When Al in place of Ni at the Σ = 9 (221) symmetric tilt grain boundary (tilt axis [1-10]) in CsCl-type NiAl (substituting for Ni 2.7 Å from the boundary plane, one antisite atom per 0.74 nm²) is calculated with r2SCAN meta-GGA (remark: not checked against measurements), the segregation energy from substitutional solution in the NiAl bulk (negative when the solute is bound) is -0.65 eV.